Relaxed structures from a DFT study of interstitial Mn in Bi3SbTe6 (R-3m)

They can include metastable forms and reference structures, such as a clean host or a free molecule. Learned potentials proposed many of the starting structures, and made any amorphous part.

A periodic cell (18 Bi, 1 Mn, 6 Sb and 36 Te atoms, charge -3, net moment 4 μB), relaxed in HSE06 with forces of up to 0.11 eV/Å left:
61
Lattice="-4.3691 -2.5225 -10.4233 8.7383 5.045 -10.4233 0 -15.1351 0" pbc="T T T"
Bi 4.386 0.101 -18.897
Sb 4.358 -7.565 -18.802
Te 4.341 -10.013 -17.09
Te 2.229 -6.448 -17.058
Te 2.194 1.251 -17.116
Te 4.339 -2.884 -16.721
Mn 4.387 -0.185 -15.825
Te 0.058 -5.018 -14.28
Te 0.005 -12.623 -14.208
Te 2.273 -8.814 -14.202
Te 6.479 -8.811 -14.203
Te 4.411 -5.199 -14.212
Te 2.214 -1.207 -14.229
Te 6.564 -1.148 -14.196
Te 4.347 2.456 -14.248
Bi -2.218 -11.332 -12.545
Sb 4.37 -7.573 -12.454
Bi 0.033 -7.536 -12.498
Bi 6.621 -3.852 -12.527
Bi -2.149 -3.752 -12.527
Bi 2.239 -3.801 -12.464
Bi 6.567 3.756 -12.511
Sb -0.07 -15.067 -12.42
Bi 2.147 -11.319 -12.421
Bi 4.389 -0.019 -12.338
Te -2.16 -13.853 -10.478
Te -2.192 -6.283 -10.529
Te 6.575 -6.254 -10.463
Te 2.181 -13.857 -10.352
Te -0.024 -10.053 -10.424
Te 4.356 -10.146 -10.362
Te 2.167 -6.303 -10.414
Te 0.022 -2.533 -10.423
Te 6.557 1.23 -10.387
Te 4.37 -2.574 -10.35
Sb 0.074 -5.053 -8.469
Bi -2.188 -16.343 -8.382
Bi -0.037 -12.624 -8.353
Sb 4.344 -12.591 -8.439
Bi 6.494 -8.727 -8.412
Bi 4.388 -5.139 -8.357
Bi 2.18 -1.251 -8.393
Bi -2.23 -8.836 -8.342
Bi 2.125 -8.835 -8.325
Bi 6.567 -1.247 -8.262
Te 2.129 -3.855 -6.727
Te -2.195 -3.777 -6.665
Te 4.369 0.042 -6.663
Te -0.052 -15.125 -6.572
Te -2.262 -11.377 -6.639
Te 2.218 -11.394 -6.646
Te -0.043 -7.52 -6.615
Te 4.348 -7.676 -6.522
Te 0.017 -9.955 -3.946
Te 2.275 -13.759 -3.772
Te 2.123 -6.218 -3.75
Te 0.017 -2.478 -3.802
Bi -0.007 -12.65 -2.064
Sb 0.071 -4.991 -1.962
Te 0.008 -15.032 -0.109
Te -0.012 -7.496 -0.054

A periodic cell (18 Bi, 1 Mn, 6 Sb and 36 Te atoms, net moment 5 μB), relaxed in HSE06:
61
Lattice="-4.3691 -2.5225 -10.4233 8.7383 5.045 -10.4233 0 -15.1351 0" pbc="T T T"
Bi 4.439 -0.058 -18.856
Sb 4.343 -7.567 -18.784
Te 4.36 -10.004 -17.124
Te 2.242 -6.333 -17.127
Te 4.371 -2.539 -17.08
Te 2.271 1.312 -17.129
Te 0.015 -5.08 -14.213
Te 4.364 -5.119 -14.154
Te 4.413 2.549 -14.203
Te 0.006 -12.735 -14.104
Te 2.268 -8.808 -14.148
Te 6.491 -8.771 -14.148
Te 2.081 -1.196 -14.104
Te 6.614 -1.2 -14.149
Bi -2.211 -11.307 -12.467
Bi 2.259 -11.349 -12.45
Bi 0.014 -7.59 -12.489
Bi -2.148 -3.825 -12.476
Bi 2.211 -3.83 -12.467
Bi 6.541 -3.761 -12.488
Bi 4.408 0.063 -12.451
Bi 6.589 3.804 -12.453
Sb 4.39 -7.598 -12.416
Sb 0.038 0.023 -12.268
Te 4.382 -10.078 -10.45
Te 6.57 1.267 -10.45
Te -2.194 -13.872 -10.394
Te 0.01 -10.124 -10.428
Te -2.167 -6.315 -10.44
Te 2.186 -6.294 -10.441
Te 6.555 -6.287 -10.44
Te -4.355 -2.515 -10.429
Te -0.003 -2.531 -10.394
Te 4.345 -2.497 -10.427
Te 2.163 1.249 -10.42
Bi 2.166 -8.759 -8.458
Bi 6.604 -1.311 -8.457
Bi -0.066 -12.659 -8.394
Bi -2.203 -8.842 -8.395
Bi 6.538 -8.739 -8.433
Sb -0.013 -5.069 -8.361
Bi 4.348 -5.053 -8.395
Bi -2.192 -1.265 -8.404
Bi 2.112 -1.295 -8.394
Sb 4.342 2.507 -8.226
Te -2.268 -11.375 -6.694
Te 2.085 -11.265 -6.661
Te 4.356 -7.556 -6.657
Te 0.004 -7.505 -6.704
Te -2.113 -3.833 -6.701
Te 2.121 -3.844 -6.694
Te 4.394 -0.129 -6.661
Te -0.026 -0.015 -6.63
Mn 4.371 2.525 -5.441
Te -0.023 -10.06 -3.789
Te 2.116 -6.274 -3.731
Te 0.019 -2.604 -3.724
Te 2.24 1.292 -3.733
Bi -0.017 -12.56 -2.053
Sb -0.017 -5.011 -1.993
Te 0.01 -7.572 -0.018

A periodic cell (18 Bi, 1 Mn, 6 Sb and 36 Te atoms, charge +2, net moment 5 μB), relaxed in DD-RSH-CAM:
61
Lattice="-4.3691 -2.5225 -10.4233 8.7383 5.045 -10.4233 0 -15.1351 0" pbc="T T T"
Sb 4.335 -7.559 -18.772
Bi 4.437 -0.068 -18.84
Te 2.143 1.235 -17.209
Te 4.348 -10.021 -17.07
Te 2.241 -6.322 -17.096
Te 4.381 -2.536 -17.045
Te 4.401 2.54 -14.263
Te 2.249 -8.798 -14.2
Te 6.505 -8.775 -14.203
Te 0.007 -5.065 -14.227
Te 4.356 -5.102 -14.177
Te 6.613 -1.219 -14.2
Te -0.007 -12.672 -14.079
Te 2.131 -1.235 -14.08
Bi 2.285 -11.324 -12.459
Bi 0.038 -7.583 -12.485
Sb 4.38 -7.534 -12.501
Bi 6.56 -3.743 -12.485
Bi 4.443 0.073 -12.457
Bi 6.589 3.804 -12.513
Bi -2.241 -11.343 -12.427
Bi -2.157 -3.875 -12.434
Bi 2.163 -3.835 -12.428
Sb -0.011 -0.008 -12.234
Te 4.384 -10.076 -10.453
Te 6.572 1.267 -10.453
Te -2.202 -13.878 -10.396
Te 0.011 -10.107 -10.425
Te -2.168 -6.331 -10.425
Te 2.185 -6.305 -10.425
Te 6.539 -6.28 -10.425
Te -0.013 -2.535 -10.396
Te 4.36 -2.504 -10.424
Te 2.185 1.262 -10.425
Sb 4.382 2.531 -8.615
Bi -0.072 -12.684 -8.392
Bi -2.189 -8.868 -8.364
Bi 2.207 -8.776 -8.422
Bi 6.528 -8.737 -8.416
Bi 4.333 -5.029 -8.364
Bi 2.086 -1.287 -8.39
Bi 6.612 -1.268 -8.422
Sb -0.01 -5.078 -8.348
Bi -2.218 -1.28 -8.336
Te 2.24 -11.376 -6.77
Te 4.378 0.061 -6.771
Te 0.014 -7.51 -6.672
Te -0.031 -15.151 -6.587
Te -2.242 -11.393 -6.65
Te 4.363 -7.547 -6.622
Te -2.135 -3.836 -6.646
Te 2.121 -3.813 -6.649
Mn 4.369 2.523 -5.213
Te -0.011 -10.076 -3.805
Te 2.13 -6.289 -3.753
Te 0.023 -2.591 -3.779
Te 2.227 -13.847 -3.64
Sb 0.035 -5.052 -2.077
Bi -0.067 -12.543 -2.009
Te 0.001 -7.567 -0.001
Te 0.001 0.001 -0.002

A periodic cell (18 Bi, 1 Mn, 6 Sb and 36 Te atoms, net moment 3 μB), relaxed in DD-RSH-CAM:
61
Lattice="-4.3691 -2.5225 -10.4233 8.7383 5.045 -10.4233 0 -15.1351 0" pbc="T T T"
Sb 4.335 -7.572 -18.776
Bi 4.378 -0.024 -18.752
Te 4.369 -10.002 -17.074
Te 2.238 -6.328 -17.096
Te 4.361 -2.549 -16.989
Te 2.338 1.351 -16.931
Te 4.431 -12.574 -14.264
Te 0.012 -5.057 -14.27
Te 0.005 -12.652 -14.154
Te 2.246 -8.787 -14.195
Te 6.478 -8.762 -14.207
Te 4.361 -5.114 -14.202
Te 6.62 -1.22 -14.197
Te 2.159 -1.23 -14.134
Bi -2.232 -11.344 -12.458
Bi 2.267 -11.315 -12.491
Bi 6.605 -11.317 -12.484
Bi 0.01 -7.568 -12.475
Bi -2.159 -3.795 -12.516
Bi 2.176 -3.826 -12.468
Bi 6.552 -3.774 -12.488
Bi 4.454 0.063 -12.472
Sb 4.402 -7.55 -12.44
Sb 0.056 0.029 -12.251
Te -2.192 -13.885 -10.427
Te 2.168 -13.881 -10.426
Te 0.001 -10.109 -10.422
Te 4.383 -10.104 -10.418
Te -2.196 -6.296 -10.434
Te 2.186 -6.311 -10.436
Te 6.557 -6.32 -10.44
Te -4.359 -2.521 -10.409
Te -0.005 -2.525 -10.415
Te 4.357 -2.509 -10.424
Te 6.545 1.296 -10.411
Sb 4.298 -12.631 -8.566
Bi -0.083 -12.667 -8.374
Bi -2.21 -8.823 -8.382
Bi 2.195 -8.788 -8.412
Sb -0.021 -5.072 -8.359
Bi 4.364 -5.063 -8.389
Bi -2.196 -1.275 -8.379
Bi 2.103 -1.292 -8.355
Bi 6.586 -1.257 -8.402
Bi 6.544 -8.808 -8.338
Te -2.261 -11.379 -6.653
Te 2.158 -11.344 -6.695
Te 0.003 -7.517 -6.661
Te -2.101 -3.831 -6.653
Te 2.126 -3.837 -6.665
Te 4.351 -7.569 -6.583
Te 4.364 -0.076 -6.634
Te -0.04 -0.023 -6.559
Mn 4.396 2.518 -5.316
Te 2.116 1.221 -3.917
Te -0.009 -10.072 -3.847
Te 2.105 -6.27 -3.759
Te 0.017 -2.606 -3.776
Bi 0.003 -12.591 -2.105
Sb 0.038 -5.031 -2.027
Te -0.003 -7.563 -0.012

A periodic cell (18 Bi, 1 Mn, 6 Sb and 36 Te atoms, charge -1, net moment 4 μB), relaxed in DD-RSH-CAM:
61
Lattice="-4.3691 -2.5225 -10.4233 8.7383 5.045 -10.4233 0 -15.1351 0" pbc="T T T"
Bi 4.401 0.005 -19
Sb 4.361 -7.582 -18.771
Te 2.116 -13.874 -17.101
Te 4.336 -10.011 -16.995
Te 2.204 -6.345 -17.007
Te 4.372 -2.563 -17.028
Mn 4.36 0.002 -15.672
Te 0.068 -5.058 -14.372
Te 2.283 -8.831 -14.282
Te 6.53 -8.794 -14.268
Te 4.4 -5.118 -14.274
Te 0.008 -12.663 -14.239
Te 4.368 -12.599 -14.219
Te 2.174 -1.208 -14.184
Te 6.596 -1.24 -14.151
Bi 0.055 -7.556 -12.557
Bi -2.185 -11.329 -12.545
Sb 4.38 -7.559 -12.518
Bi -2.099 -3.772 -12.513
Bi 2.201 -3.846 -12.51
Bi 6.574 -3.82 -12.472
Bi 6.619 3.811 -12.49
Sb -0.096 -15.076 -12.413
Bi 2.157 -11.304 -12.45
Bi 4.346 -0.004 -12.274
Te -2.147 -6.32 -10.498
Te -2.189 -13.869 -10.424
Te 2.149 -13.85 -10.352
Te -0.003 -10.088 -10.428
Te 4.381 -10.088 -10.427
Te 2.187 -6.311 -10.433
Te 6.552 -6.305 -10.428
Te 4.338 -2.559 -10.366
Te 0 -2.523 -10.422
Te 8.726 -2.525 -10.421
Te 6.553 1.263 -10.422
Bi -2.202 -16.325 -8.35
Sb 4.294 -12.65 -8.41
Bi -2.159 -8.866 -8.41
Bi 6.543 -8.795 -8.386
Sb 0.1 -5.102 -8.45
Bi 6.494 -1.29 -8.354
Bi -0.064 -12.617 -8.287
Bi 2.18 -8.848 -8.317
Bi 4.368 -5.112 -8.307
Bi 2.114 -1.268 -8.347
Te -2.161 -3.83 -6.686
Te 2.211 -11.389 -6.595
Te -2.283 -11.344 -6.583
Te -0.009 -7.52 -6.614
Te 2.123 -3.837 -6.641
Te 4.326 0.061 -6.633
Te -0.056 -15.126 -6.494
Te 4.369 -7.632 -6.508
Te 0.006 -10.034 -3.93
Te 2.245 -13.813 -3.793
Te 2.153 -6.264 -3.836
Te 0.046 -2.584 -3.787
Bi 0 -12.553 -2.112
Sb 0.071 -5.005 -2.017
Te 0.042 -15.107 -0.064

A periodic cell (18 Bi, 1 Mn, 6 Sb and 36 Te atoms, charge -3), relaxed in DD-RSH-CAM:
61
Lattice="-4.3691 -2.5225 -10.4233 8.7383 5.045 -10.4233 0 -15.1351 0" pbc="T T T"
Te 4.329 2.489 -20.773
Sb 4.317 -7.509 -18.778
Bi 4.384 -0.004 -18.66
Te 4.309 -9.996 -17.065
Te 2.125 -6.292 -17.086
Te 4.332 -2.553 -17.003
Te 2.354 1.305 -16.724
Te 4.421 -12.577 -14.408
Te 2.191 -8.611 -14.312
Te 6.741 -1.338 -14.28
Te -0.093 -12.737 -14.209
Te 6.435 -8.74 -14.228
Te 4.323 -4.963 -14.235
Te 2.075 -1.263 -14.167
Te -0.059 -5.096 -14.13
Bi 2.203 -11.284 -12.651
Bi 6.568 -11.314 -12.569
Sb 4.33 -7.478 -12.582
Bi 4.428 0.03 -12.615
Sb -0.047 -15.149 -12.457
Bi -2.221 -11.401 -12.414
Bi -0.004 -7.618 -12.375
Bi -2.151 -3.805 -12.351
Bi 2.15 -3.796 -12.417
Bi 6.494 -3.773 -12.392
Te 2.341 -13.744 -10.871
Te 4.292 -9.931 -10.693
Te 6.631 1.206 -10.56
Te -2.215 -13.916 -10.39
Te 0.007 -10.234 -10.396
Te -2.24 -6.364 -10.42
Te 6.461 -6.354 -10.428
Te 2.151 -6.34 -10.386
Te -0.032 -2.527 -10.367
Te 8.69 -2.537 -10.391
Te 4.259 -2.433 -10.381
Sb 5.138 -12.116 -8.814
Bi 2.112 -8.941 -8.351
Sb 0.041 -5.117 -8.354
Bi -2.25 -8.951 -8.331
Bi 4.252 -5.041 -8.34
Bi -2.243 -1.312 -8.348
Bi 6.429 -1.252 -8.334
Mn 3.001 1.719 -8.324
Bi 0.277 -12.986 -8.171
Bi 6.552 -8.903 -8.237
Bi 2.021 -0.861 -8.165
Te -0.029 -7.629 -6.667
Te -2.44 -11.394 -6.601
Te 2.223 -11.417 -6.578
Te 4.324 -7.607 -6.614
Te 2.042 -4.006 -6.591
Te -2.099 -3.883 -6.624
Te 4.329 0.065 -6.57
Te -0.253 -0.16 -6.242
Te 2.178 -6.367 -3.76
Te 0.029 -2.645 -3.771
Te -0.095 -10.128 -3.712
Te 2.186 1.258 -3.727
Sb 0.075 -5.111 -2.135
Bi -0.009 -12.587 -1.928

A periodic cell (18 Bi, 1 Mn, 6 Sb and 36 Te atoms, charge -3, net moment 4 μB), relaxed in DD-RSH-CAM:
61
Lattice="-4.3691 -2.5225 -10.4233 8.7383 5.045 -10.4233 0 -15.1351 0" pbc="T T T"
Te 4.372 -12.606 -20.774
Sb 4.315 -7.521 -18.802
Bi 4.327 0.019 -18.636
Te 2.14 -6.29 -17.117
Te 4.373 -9.952 -17.033
Te 4.31 -2.538 -17.023
Te 2.402 1.358 -16.563
Te 4.503 2.591 -14.37
Te 2.193 -8.626 -14.328
Te 4.326 -4.964 -14.26
Te 6.728 -1.342 -14.301
Te -0.128 -12.75 -14.241
Te 6.482 -8.723 -14.217
Te 2.027 -1.299 -14.219
Te -0.059 -5.14 -14.126
Bi 2.235 -11.313 -12.647
Sb 4.31 -7.495 -12.586
Bi 4.431 0.028 -12.616
Sb -0.04 -15.157 -12.514
Bi -2.216 -11.375 -12.453
Bi 6.601 -11.306 -12.549
Bi -0.033 -7.653 -12.405
Bi -2.161 -3.812 -12.366
Bi 2.143 -3.802 -12.443
Bi 6.465 -3.78 -12.394
Te 2.352 -13.759 -10.824
Te 4.254 -9.942 -10.77
Te 6.64 1.13 -10.718
Te -2.21 -13.895 -10.389
Te -0.004 -10.268 -10.37
Te -2.263 -6.35 -10.414
Te 2.158 -6.365 -10.395
Te 6.468 -6.362 -10.423
Te -0.026 -2.534 -10.379
Te 8.678 -2.527 -10.397
Te 4.215 -2.44 -10.358
Sb 5.531 -11.879 -8.723
Bi -2.253 -8.914 -8.384
Sb 0.028 -5.115 -8.394
Bi 4.265 -5.073 -8.375
Bi 6.406 -1.258 -8.364
Bi -2.257 -16.429 -8.348
Bi 2.108 -8.969 -8.349
Bi 0.075 -13.02 -8.169
Bi 6.537 -8.915 -8.188
Bi 1.885 -1 -8.165
Mn 3.225 -13.27 -8.121
Te -0.01 -7.615 -6.693
Te -2.401 -11.382 -6.645
Te 4.318 -7.624 -6.585
Te 2.053 -3.962 -6.637
Te -2.075 -3.859 -6.633
Te 1.985 -11.389 -6.469
Te 4.258 -0.144 -6.479
Te -0.25 -0.158 -6.195
Te 2.224 -6.375 -3.831
Te 0.046 -2.638 -3.77
Te -0.117 -10.09 -3.706
Te 2.17 1.249 -3.74
Sb 0.02 -5.129 -2.127
Bi -0.014 -12.573 -1.945

A periodic cell (18 Bi, 1 Mn, 6 Sb and 36 Te atoms, charge -2, net moment 5 μB), relaxed in DD-RSH-CAM:
61
Lattice="-4.3691 -2.5225 -10.4233 8.7383 5.045 -10.4233 0 -15.1351 0" pbc="T T T"
Bi 4.429 0.041 -19.011
Sb 4.364 -7.576 -18.782
Te 2.101 -13.891 -17.092
Te 4.327 -9.998 -17.014
Te 2.198 -6.35 -17.007
Te 4.368 -2.55 -17.018
Mn 4.357 -0.008 -15.667
Te 0.069 -5.053 -14.354
Te 4.378 -12.601 -14.253
Te 2.296 -8.827 -14.259
Te 6.562 -8.793 -14.289
Te 4.408 -5.144 -14.267
Te 0.022 -12.666 -14.24
Te 2.185 -1.214 -14.182
Te 6.607 -1.234 -14.158
Bi -2.172 -11.323 -12.565
Bi 0.036 -7.573 -12.536
Sb 4.359 -7.558 -12.5
Bi 2.215 -3.85 -12.503
Bi -2.109 -3.771 -12.54
Bi 6.596 -3.823 -12.489
Bi 6.621 3.815 -12.524
Sb -0.095 -15.089 -12.409
Bi 2.183 -11.318 -12.444
Bi 4.33 -0.008 -12.268
Te -2.146 -6.325 -10.496
Te -2.197 -13.869 -10.423
Te 2.147 -13.852 -10.355
Te -0.001 -10.091 -10.43
Te 4.383 -10.106 -10.419
Te 2.21 -6.322 -10.442
Te 6.558 -6.313 -10.427
Te 4.354 -2.557 -10.371
Te 0.006 -2.527 -10.425
Te 8.723 -2.503 -10.439
Te 6.546 1.272 -10.409
Bi -2.178 -8.861 -8.399
Bi 6.505 -8.794 -8.374
Sb 0.116 -5.1 -8.448
Sb 4.349 2.483 -8.409
Bi -2.208 -16.327 -8.347
Bi -0.044 -12.613 -8.303
Bi 2.159 -8.862 -8.292
Bi 4.385 -5.13 -8.315
Bi 2.118 -1.275 -8.344
Bi 6.49 -1.27 -8.338
Te -2.182 -3.828 -6.675
Te -2.296 -11.357 -6.589
Te 2.169 -11.383 -6.568
Te -0.027 -7.519 -6.603
Te 2.108 -3.843 -6.641
Te 4.325 0.062 -6.613
Te -0.06 -15.131 -6.5
Te 4.336 -7.617 -6.477
Te 0.023 -10.026 -3.972
Te 2.271 -13.814 -3.795
Te 2.174 -6.266 -3.836
Te 0.052 -2.58 -3.82
Bi -0.022 -12.528 -2.119
Sb 0.029 -5.001 -1.988
Te 0.021 -15.092 -0.062

A periodic cell (18 Bi, 1 Mn, 6 Sb and 36 Te atoms, charge -3, net moment 4 μB), relaxed in DD-RSH-CAM:
61
Lattice="-4.3691 -2.5225 -10.4233 8.7383 5.045 -10.4233 0 -15.1351 0" pbc="T T T"
Bi 4.406 0.006 -18.965
Sb 4.347 -7.545 -18.768
Te 2.136 -13.889 -17.119
Te 4.334 -10.015 -17.004
Te 2.206 -6.405 -16.966
Te 4.342 -2.714 -16.859
Mn 4.362 -0.051 -15.694
Te 0.067 -5.039 -14.375
Te 0.023 -12.627 -14.293
Te 4.377 -12.578 -14.303
Te 2.289 -8.803 -14.314
Te 6.52 -8.789 -14.275
Te 4.421 -5.118 -14.321
Te 2.164 -1.217 -14.186
Te 6.618 -1.192 -14.189
Bi -2.172 -11.331 -12.549
Bi 2.163 -11.311 -12.471
Bi 0.067 -7.567 -12.536
Sb 4.377 -7.562 -12.521
Bi -2.127 -3.765 -12.549
Bi 2.216 -3.845 -12.5
Bi 6.585 -3.83 -12.512
Bi 6.609 3.799 -12.509
Sb -0.085 -15.073 -12.434
Bi 4.364 -0.003 -12.286
Te -2.148 -6.298 -10.504
Te -2.182 -13.86 -10.434
Te 2.15 -13.854 -10.358
Te -0.004 -10.085 -10.428
Te 4.364 -10.107 -10.41
Te 2.19 -6.321 -10.422
Te 6.563 -6.284 -10.449
Te 4.352 -2.56 -10.359
Te 0.006 -2.521 -10.429
Te 6.548 1.248 -10.404
Sb 0.091 -5.082 -8.455
Bi -2.197 -16.337 -8.359
Sb 4.297 -12.629 -8.413
Bi -2.187 -8.855 -8.365
Bi 6.512 -8.749 -8.381
Bi -0.057 -12.628 -8.3
Bi 2.156 -8.857 -8.301
Bi 4.375 -5.123 -8.302
Bi 2.119 -1.255 -8.337
Bi 6.514 -1.293 -8.319
Te -2.16 -3.83 -6.671
Te 2.208 -11.41 -6.572
Te -0.031 -7.52 -6.576
Te 2.123 -3.855 -6.627
Te 4.335 0.034 -6.611
Te -0.072 -15.152 -6.459
Te -2.284 -11.362 -6.548
Te 4.341 -7.663 -6.447
Te 0.016 -10.007 -3.963
Te 0.048 -2.508 -3.86
Te 2.266 -13.775 -3.837
Te 2.141 -6.239 -3.82
Bi 0.007 -12.579 -2.1
Sb 0.067 -5.004 -2.006
Te 0.019 -15.088 -0.063
Te -0.003 -7.529 -0.033

A periodic cell (18 Bi, 1 Mn, 6 Sb and 36 Te atoms, net moment 5 μB), relaxed in DD-RSH-CAM with forces of up to 0.10 eV/Å left:
61
Lattice="-4.3691 -2.5225 -10.4233 8.7383 5.045 -10.4233 0 -15.1351 0" pbc="T T T"
Te 4.372 2.523 -20.822
Sb 4.324 -7.564 -18.76
Bi 4.462 -0.081 -18.807
Te 2.141 1.235 -17.203
Te 2.222 -6.312 -17.052
Te 4.354 -10.003 -17.041
Te 4.353 -2.563 -16.95
Te 4.414 -12.582 -14.27
Te 0.027 -5.048 -14.289
Te 2.25 -8.79 -14.24
Te 6.481 -8.741 -14.231
Te 4.358 -5.094 -14.237
Te 6.62 -1.221 -14.24
Te -0.012 -12.688 -14.116
Te 2.114 -1.233 -14.11
Bi 2.256 -11.325 -12.486
Bi 6.617 -11.311 -12.506
Bi 0.029 -7.566 -12.525
Sb 4.381 -7.528 -12.494
Bi -2.153 -3.875 -12.462
Bi 6.565 -3.76 -12.529
Bi 4.43 0.054 -12.483
Bi -2.22 -11.329 -12.431
Bi 2.19 -3.828 -12.436
Sb -0.016 -15.143 -12.249
Te 4.399 -10.08 -10.467
Te 6.573 1.289 -10.463
Te -2.213 -13.876 -10.378
Te 0.002 -10.1 -10.412
Te -2.181 -6.33 -10.436
Te 2.179 -6.306 -10.429
Te 6.534 -6.29 -10.438
Te -0.015 -2.546 -10.375
Te 4.361 -2.514 -10.414
Te 2.188 1.264 -10.423
Sb 4.432 -12.573 -8.646
Bi -0.049 -12.657 -8.358
Bi 2.186 -8.781 -8.404
Bi 6.536 -8.709 -8.388
Bi -2.203 -1.274 -8.36
Bi 2.124 -1.278 -8.354
Bi 6.594 -1.279 -8.401
Bi -2.208 -8.85 -8.335
Sb -0.019 -5.088 -8.339
Bi 4.338 -5.051 -8.338
Te 2.175 -11.313 -6.69
Te 4.397 -0.049 -6.668
Te -2.264 -11.393 -6.623
Te 0.012 -7.536 -6.622
Te -2.114 -3.842 -6.619
Te 2.109 -3.832 -6.629
Te 4.334 -7.565 -6.537
Te -0.03 -0.019 -6.55
Mn 4.349 2.504 -5.327
Te 0.009 -10.062 -3.863
Te 2.127 -6.288 -3.803
Te 0.036 -2.62 -3.803
Te 2.25 1.299 -3.701
Sb 0.045 -5.054 -2.077
Bi -0.063 -12.541 -2.043
Te -0.002 -7.572 -0.006

A periodic cell (18 Bi, 6 Sb and 36 Te atoms), relaxed in HSE06:
60
Lattice="-4.3691 -2.5225 -10.4233 8.7383 5.045 -10.4233 0 -15.1351 0" pbc="T T T"
Sb 4.375 -7.573 -18.837
Bi 4.367 -0.011 -18.794
Te 4.389 -10.017 -17.124
Te 2.263 -6.337 -17.128
Te 4.376 -2.522 -17.067
Te 2.134 1.229 -17.123
Te 0.017 -12.68 -14.165
Te 4.387 -5.114 -14.151
Te 0.025 -5.039 -14.217
Te 2.143 -1.221 -14.168
Te 6.635 -1.219 -14.151
Te 4.4 2.535 -14.207
Te 2.264 -8.793 -14.146
Te 6.511 -8.79 -14.143
Bi -2.168 -11.347 -12.471
Bi 2.235 -11.335 -12.458
Bi 0.024 -7.546 -12.465
Bi -2.139 -3.784 -12.456
Bi 2.203 -3.782 -12.473
Bi 6.593 -3.782 -12.468
Sb 0.026 0.006 -12.493
Bi 4.413 0.023 -12.46
Bi 6.57 3.791 -12.457
Sb 4.402 -7.564 -12.439
Te -2.169 -13.868 -10.426
Te -4.35 -10.089 -10.425
Te 0.017 -10.083 -10.431
Te 4.387 -10.08 -10.432
Te -2.166 -6.3 -10.433
Te 2.198 -6.298 -10.422
Te 6.572 -6.298 -10.438
Te -4.345 -2.518 -10.432
Te 0.018 -2.523 -10.425
Te 4.39 -2.52 -10.432
Te 2.204 1.262 -10.418
Te 6.575 1.259 -10.437
Bi -0.004 -12.634 -8.395
Bi -2.191 -8.83 -8.393
Bi 2.198 -8.825 -8.398
Bi 6.545 -8.828 -8.378
Bi 4.367 -5.053 -8.386
Sb -0.005 -5.045 -8.423
Bi -2.174 -1.265 -8.401
Bi 2.172 -1.264 -8.397
Bi 6.57 -1.266 -8.396
Sb 4.341 2.505 -8.418
Te -2.233 -11.381 -6.709
Te 2.261 -11.391 -6.71
Te 0.021 -7.495 -6.71
Te -2.108 -3.813 -6.702
Te 2.138 -3.818 -6.709
Te 0.011 -0.002 -6.651
Te 4.38 0.075 -6.709
Te 4.375 -7.565 -6.641
Te 0.024 -10.082 -3.793
Te 2.142 -6.269 -3.731
Te 0.018 -2.587 -3.719
Te 2.264 1.297 -3.739
Bi 0.029 -12.584 -2.03
Sb 0.026 -5.031 -2.02

A periodic cell (18 Bi, 6 Sb and 36 Te atoms), relaxed in DD-RSH-CAM:
60
Lattice="-4.3691 -2.5225 -10.4233 8.7383 5.045 -10.4233 0 -15.1351 0" pbc="T T T"
Sb 4.366 -7.575 -18.839
Bi 4.359 -0.017 -18.798
Te 4.378 -10.021 -17.105
Te 2.252 -6.341 -17.109
Te 2.135 1.227 -17.1
Te 4.371 -2.526 -17.041
Te 0.016 -5.041 -14.254
Te 4.392 2.531 -14.251
Te 0.007 -12.683 -14.191
Te 2.253 -8.792 -14.187
Te 6.503 -8.795 -14.179
Te 4.383 -5.112 -14.188
Te 2.132 -1.227 -14.191
Te 6.626 -1.228 -14.187
Bi -2.175 -11.349 -12.486
Bi 2.228 -11.342 -12.48
Sb 4.394 -7.561 -12.462
Bi 0.023 -7.546 -12.486
Bi -2.147 -3.781 -12.477
Bi 2.196 -3.784 -12.486
Bi 6.589 -3.782 -12.484
Sb 0.021 0.008 -12.482
Bi 4.402 0.025 -12.482
Bi 6.562 3.784 -12.475
Te -2.178 -13.871 -10.435
Te -4.36 -10.093 -10.431
Te 0.009 -10.088 -10.436
Te 4.378 -10.084 -10.438
Te -2.175 -6.304 -10.437
Te 2.191 -6.305 -10.43
Te 6.565 -6.307 -10.437
Te -4.355 -2.519 -10.436
Te 0.01 -2.527 -10.436
Te 4.379 -2.523 -10.436
Te 2.198 1.263 -10.431
Te 6.57 1.257 -10.441
Bi -0.007 -12.634 -8.391
Bi -2.199 -8.832 -8.386
Bi 2.191 -8.829 -8.39
Bi 6.537 -8.837 -8.374
Sb -0.005 -5.052 -8.417
Bi 4.363 -5.064 -8.385
Bi -2.178 -1.262 -8.387
Bi 2.166 -1.265 -8.39
Bi 6.561 -1.264 -8.389
Sb 4.353 2.511 -8.411
Te -2.237 -11.384 -6.687
Te 2.255 -11.387 -6.688
Te 0.009 -7.5 -6.686
Te -2.116 -3.818 -6.682
Te 2.133 -3.82 -6.687
Te 4.377 0.071 -6.688
Te 4.37 -7.572 -6.617
Te 0.004 -0.003 -6.622
Te 0.016 -10.086 -3.83
Te 2.138 -6.27 -3.764
Te 0.009 -2.591 -3.754
Te 2.25 1.293 -3.766
Bi 0.026 -12.588 -2.055
Sb 0.022 -5.033 -2.037
